Crystal  System  Method  Remark  Energy of the transition state relative to the neutral dangling bond alone and NH3 in the gas [eV]
silicon dangling bond back-bonded to three silicon atoms near the interface of SiO2 with Si(001) (model #3)  0.8 Å into the Si from interface 2, total charge 0, reaction: Si• + NH3 → Si-NH2 + H  HSE  one path at one site in one model; the bonds that change differ from those named; the released atom ends up bonded, not free; not checked against measurements  1.42